DFT results

crystal, case, functional, bond length from Fe to the ligand's O on N [Å], bond length from Fe to water [Å]
[Fe(NH2OH)3(H2O)3]³⁺ complex in water, "octahedral, sextet, ligand bound by 3 O on N, protonated at amine N ×3; ligand, in any protonation state: hydroxylamine", B3LYP-D4/C-PCM with no outer waters, 1.973, 2.113